Calculated properties

HfO2:(Al,Mo) in the polar Pca2₁ phase, on 6.25% and 3.12% of cation sites respectively, stress-free, one quasi-random Hf29Al2MoO64 cell, single domain, axis 1 the long one and 3 along the polarization as counted from fluorite by r2SCAN+rVV10 (remark: not checked against measurements) → d33,f (clamped film, along c) -4.69 pm/V
Be-doped tetragonal (P42/nmc) ZrO2 with Be on 3.12% of cation sites and compensating vacancies on 1.56% of O sites, clamped to the polar phase's (001) plane at +2% biaxial strain, in its own lowest orientation, one quasi-random Zr31BeO63 cell by HSE06 on r2SCAN+rVV10 geometries (remark: the same calculation in r2SCAN+rVV10 missed its lab check; the tetragonal cell is distorted, and is tetragonal only on average) → total energy difference with respect to the Pca2_1 ferroelectric film -0.3 meV per formula unit
diamond-cubic Ge in Fd-3m, C on Ge's site next to interstitial H, at the measured lattice, charge 0, spin 1/2, about C3v symmetry, nucleus: C with 1 H at 1.11 Å and 3 Ge at 2.05 to 2.06 Å, part of the defect, 3.28 Å from the atom with the most spin by HSE06 → ¹³C isotropic hyperfine parameter a_iso 84.0 MHz, dipolar ¹³C hyperfine coupling constant T (A∥ = a_iso + 2T) 7.38 MHz, site spin magnetisation (Voronoi-cell integration) 0.067 electrons, spin-up minus spin-down s occupation in the atom's PAW sphere 0.012 electrons, p-orbital spin population in the atom's PAW sphere 0.042 electrons
reaction ScCp3* → ScCp2* + (Cp)* on Al/Sc-terminated Al3Sc(111) precovered with 6.9 H per nm², 2.03 nm² cell by rev-vdW-DF2 (remark: this method missed its lab check on clean surfaces' barriers; the surface itself rearranges; the search may have missed a lower arrangement of the layer; only an estimate, as no saddle converged) → forward activation barrier from the adsorbed reactant 0.19 eV
antipolar Pbca phase of HfO2 with Gd substituted on 6.25% of the cation sites and 1.56% of the O sites vacant for charge compensation, clamped to the polar phase's (001) plane at -3% biaxial strain, in its own lowest orientation, one quasi-random Hf30Gd2O63 cell by LDA (remark: not checked against measurements) → total energy difference with respect to the Pca2_1 ferroelectric film -80.9 meV per formula unit
monoclinic P21/c Hf0.5Zr0.5O2 doped with 12.5% Ti on the cation sites, clamped to the polar phase's (111) plane at +2% biaxial strain, in its own lowest orientation, one quasi-random Hf14Zr14Ti4O64 cell by r2SCAN+rVV10 → density 7.867 g/cm^3, effective infrared-active mode frequency 324 cm-1
Ga2O3 (amorphous), O atom (neighbours Ga at 1.81 Å (which has 4 O), Ga at 1.82 Å (4 O), Ga at 1.92 Å (3 O); 3.01 Å from the defect) at an O vacancy (charge 0; the missing O was bonded to 3 Ga; nearest metals Ga at 1.6 Å, Ga at 1.6 Å, Ga at 2.7 Å, Ga at 3.1 Å and Ga at 3.6 Å) by r2SCAN ΔSCF (remark: not checked against measurements; a learned potential made the glass) → O 1s chemical shift in binding energy, referenced to the average of all O sites in the defect-free film 0.01 eV
fluorinated wurtzite ZnO(10-10), with 11.9 F per nm², surface Zn atom (bonded to 2 O and 2 F, and to Cl of the adsorbate; 2.6 Å below the adsorbate-free surface's top heavy atom) beside reacted TiCl4 (split into Cl3Ti (on F, O and Zn) and Cl (on Zn)), coverage 0.75 per nm² by HSE06 ΔSCF on r2SCAN+rVV10 geometries (remark: its lab check passed, but had no case like this; the surface is metastable, as it has a lower form; its calibration, in a metal, may not carry over; other products may be lower) → Zn 2p3/2 binding energy (referenced to the vacuum level of the adsorbate-free surface, calibrated to one measured line) 1028.98 eV
reaction Al(dmap)(CH3)2* → Al(dmap)(CH3)* + CH3* on Al-terminated NiAl(100), dmap: 1-dimethylamino-2-propoxide by rev-vdW-DF2 (remark: this method puts whole depositions too far uphill) → reaction energy with each species adsorbed separately -0.42 eV
alpha-Al2O3 in R-3c, La on Al's site next to interstitial O, charge +1, spin 1/2, about C1 symmetry, nucleus: O with 3 Al at 1.81 to 1.93 Å and 1 La at 2.16 Å, 2.4 Å from the atom with the most spin by PBEsol on HSE06 geometries → ¹⁷O Fermi contact term -3.31 MHz, A_dip(¹⁷O) (A∥ = A_iso + 2A_dip) -6.26 MHz, ¹⁷O nuclear quadrupole coupling e²Qq/h 2.96 MHz, site spin magnetisation (Voronoi-cell integration) 0.035 electrons
bare W(110) surface, band of the C-O stretch of CO bonded to Mo (the 2nd highest in wavenumber of 3 such; one mode per cell) at the reacting site after the step Mo(CO)6 → Mo(CO)5* + CO*, 1.1 nm² cell by rev-vdW-DF2 (remark: not checked against measurements; the product may have lower forms) → infrared band strength per cell for out-of-plane polarisation 0.3 km/mol
polar orthorhombic (Pca21) ZrO2 with Ba on 3.12% of the cation sites and W on 3.12% of the cation sites, stress-free, one quasi-random Zr30BaWO64 cell, uniform polarization reversal with oxygen crossing the cation planes, through Pbcm by r2SCAN (remark: not checked against measurements) → polarization reversal barrier 132.0 meV per formula unit, E_reversed − E_initial (dopants fixed in place) -0.9 meV per formula unit, Ps = ΔP/2 along the c axis 71.9 μC cm⁻²
the reaction MoH2Cp2* + H* → MoHCp2* + H2* on Mo(110) precovered with 11.4 H per nm², 1.75 nm² cell by harmonic transition-state theory on r2SCAN+rVV10//rev-vdW-DF2 (remark: the same calculation in rev-vdW-DF2 missed its lab check on clean surfaces' barriers; an adsorbate's ring lies on the surface, and has nearly left its metal; an adsorbed state may be short-lived; the barrier may be far too high, as the path may not begin at the reactant's lowest pose; may be too fast, as any rise to the separated fragments isn't counted) → log₁₀(k1/s⁻¹), forward step, per site with θ = 1 for each adsorbed reactant, T = 200 °C -24.3, log₁₀(k1/s⁻¹), forward step, per site with θ = 1 for each adsorbed reactant, T = 300 °C -17.6, log₁₀(k1/s⁻¹), forward step, per site with θ = 1 for each adsorbed reactant, T = 400 °C -12.9
interstitial C defect in the near-interface region of an Al2O3/4H-SiC(0001) stack, 4.4 Å into the 4H-SiC from interface 1, the Si face, (0001), of 4H-SiC against Al2O3, bonded to 1 C + 2 Si at charge +2, bonded to 1 C + 3 Si at charge -2 by HSE06 (remark: one site in one model) → integrated spin density in charge state -1 1 μB, nearest-neighbor distance of the C atom, to C, charge state -1 1.417 angstrom, Q(C) from IAO analysis, charge state -1 -0.80 e, largest Hirshfeld atomic magnetic moment, on C, in charge state -1 0.36 μB
a free-standing (101) film of 5 cation layers cut from polar orthorhombic (Pca21) HfO2, polar axis c, bare by r2SCAN+rVV10 (remark: not checked against measurements; it may have no barrier to the lower form; only metastable) → vacuum level difference between the polar faces (positive minus negative) -1.63 eV
indium zinc oxide (amorphous, 1 In per 3 Zn), O atom (bonded to 1 In and 3 Zn; 2.66 Å from the defect) at an O vacancy with one H 3.9 Å away (charge -1; as H on metal; the missing O was bonded to 1 In and 3 Zn; the metals nearest to the vacant site are Zn at 1.5 Å, Zn at 1.7 Å, Zn at 1.8 Å, Zn at 2.6 Å and Zn at 2.9 Å) by HSE06 on r2SCAN geometries (remark: such values missed their lab check; a learned potential made the glass; metals trap two of the electrons, and in HSE06 such forms are almost never as stable as charge +1) → ¹⁷O quadrupolar coupling constant C_Q -2.63 MHz
cubic boron monoarsenide in F-43m, Be-H pair (Be_B–H_i), charge 0, Cs symmetry by r2SCAN → H-Be bond distance at the defect in the 64-site cell with one k-point 1.385 angstrom, total magnetic moment (spin contribution) 0 μB
adsorbed Au monomer on Ni(111) stretched biaxially by 1.5% by transition-state theory on r2SCAN+rVV10 with RPBE's prefactor (remark: not checked against measurements) → single-path hopping rate in the most favorable direction at 25 °C 1.4e+10 s⁻¹, single-path hopping rate in the most favorable direction at 100 °C 3.2e+10 s⁻¹
bare Rh(111) surface, band of the symmetric Rh-F stretch of F bonded to three Rh (one mode per cell) at the reacting site after the step MoF6 → MoF5* + F*, 1.0 nm² cell by PBEsol (remark: such values missed their lab check in r2SCAN+rVV10; the product may have lower forms) → band position (harmonic approximation) 370 cm-1
exchange reaction RuCl4(g) + GeH4(g) → RuHCl3(g) + GeH3Cl(g) by ωB97X-D3(BJ) → internuclear distance of the reacting Ge–H bond in the second reactant 1.53 angstrom, Ge-H Mayer BO (reacting bond, reactant 2) 0.96, Ge Hirshfeld charge (reactant 2) 0.24 e
HCOO adsorbed on Ir(111) precovered with 2.5 Me-amd per nm², 1.61 nm² cell, Me-amd: N,N'-dimethylacetamidinate by optB88-vdW//rev-vdW-DF2 (remark: the same calculation in rev-vdW-DF2 missed its lab check on clean surfaces; the clean surface's cell may differ in width) → E_ads − E_ads(clean surface), positive if weaker -0.06 eV
amorphous InGaZnO4 (cooled at 3 K/ps), O atom (neighbours Ga at 1.85 Å (which has 4 O), Ga at 2.04 Å (5 O), Ga at 2.19 Å (5 O), In at 2.19 Å (7 O)), defect-free, quenched sample 7, 1 eV broadening, energy scale calibrated to ZnO's measured peak by r2SCAN with a full core hole (remark: not checked against measurements; a learned potential made the glass) → oxygen K-edge photoabsorption cross section at peak 1 of 3 1.11 Mb, cross section at the 2nd of 3 maxima in the O K-edge NEXAFS 0.85 Mb, O K-edge XANES peak cross-section (peak 3 of 3) 0.38 Mb
O3* → O2* + O* on Ru(0001) already carrying 5.9 × 10¹⁴ Cl adatoms/cm², 1.02 nm² cell by harmonic transition-state theory on optB88-vdW//rev-vdW-DF2 (remark: the same calculation in rev-vdW-DF2 missed its lab check on clean surfaces' barriers; no saddle, as the path falls straight to the products) → log10 kb (s⁻¹ per site, unit coverages) at 300 °C -10.9, log10 of the reactive sticking coefficient at 300 °C, neglecting site blocking by the layer 0.0
initially unpassivated ZrN(100) with chlorine adsorbed to an areal density of 14.3 atoms/nm², reaction 1/2 Cl2(g) → Cl(surface), 0.84 nm² cell by RPBE//r2SCAN+rVV10 (remark: not checked against measurements; a rebuilt layer, which a real surface needn't reach; its electronic state is in doubt; the slab may be too thin; this coverage is unstable against its neighbours, or a lower structure was missed) → average reaction energy from zero to this coverage -1.89 eV, mean energy change of the reaction on going from 9.5 nm⁻² to this coverage -1.34 eV
β-carborundum, Al-N pair (Al_Si–N_C), in its lowest form at each charge by DD-r2SCAN (remark: not checked against measurements) → relaxation volume of the defect with charge 0 0.5 Å3, biaxial strain coefficient of the formation energy, (001) plane, tensile strain positive, charge state q = 0 -9 meV/%, strain sensitivity of the defect formation energy under [110] uniaxial tensile stress, signed minimum over orientations (q = 0) -6 meV/%, maximum ∂E_form/∂ε over orientations, uniaxial tension along [110] with lateral relaxation, charge state 0 -3 meV/%
reaction Si2H6* → 2 SiH3* on Ni/Si-terminated NiSi(111) precovered with 1.9 acac per nm², 1.54 nm² cell, acac: acetylacetonate by optB88-vdW//rev-vdW-DF2 (remark: not checked against measurements) → reaction energy with each species adsorbed separately -1.11 eV
isolated Mn adatom at the A step of stepped Al(111) (square microfacet) by r2SCAN+rVV10 (remark: this method missed its lab check on metal adatoms; the adatom is metastable, as it's lower once it enters or rearranges the surface) → energy change on adsorbing a free atom at the step's foot (negative if bound) -3.102 eV
S at the coincidence interface of Ru(0001) with Si-terminated 3C-SiC(111), one solute atom per 0.76 nm², matched at 4:3 surface cells, rotated by 30°, SiC strained by 1.4% and 1.4% by PBEsol (remark: the same calculation in r2SCAN missed its lab check; an idealized interface, with no sites tried inside the SiC; includes a transfer of charge that parted faces wouldn't have) → Rice-Wang change in work of separation per solute atom, solute on the SiC fracture surface (negative if embrittling) -3.42 eV
beta-trisilicon tetranitride, Al-vacancy pair (Al_Si–Vac_N), charge -1, Cs symmetry by r2SCAN → ⟨d(Al–N)⟩ over 3 N neighbors of the defect Al 1.882 angstrom, total magnetic moment (spin contribution) 1 μB
RuTi in Pm-3m, Cr-on-Ti substitution (Cr_Ti) by PBEsol on r2SCAN geometries (remark: not checked against measurements) → solution energy of Cr relative to bulk Cr and bulk Ti 2.14 eV
indium zinc oxide (amorphous, 5 In per 1 Zn), O atom (neighbours In at 2.11 Å (which has 5 O), In at 2.16 Å (5 O), In at 2.18 Å (6 O), In at 2.49 Å (6 O); 3.35 Å from the defect) at an O vacancy with one H 2.8 Å away (charge -1; as H on metal; the missing O was bonded to 2 In and 1 Zn; the metals nearest to the vacant site are In at 1.8 Å, Zn at 1.9 Å, In at 2.5 Å, Zn at 2.7 Å and In at 3.6 Å) by r2SCAN (remark: such values missed their lab check; a learned potential made the glass; it may ionize in a larger cell; metals trap two of the electrons, and in HSE06 such forms are almost never as stable as charge +1) → ¹⁷O quadrupolar coupling constant C_Q -2.01 MHz, quadrupolar asymmetry parameter ηQ 0.70
H_i in a-In-Sn-O (In:Sn = 5:1), 155-atom sample no. 5 by DD-PBE0 + transition-state theory with r2SCAN prefactors (remark: a learned potential made the glass; the activation energy is too high, to judge by measurements on In-Ga-Zn oxides) → activation energy of diffusion for the defect in the +1 charge state, 100–400 °C 1.21 eV, lg(D0 / cm² s⁻¹), charge state +1, Arrhenius fit over 100–400 °C -2.3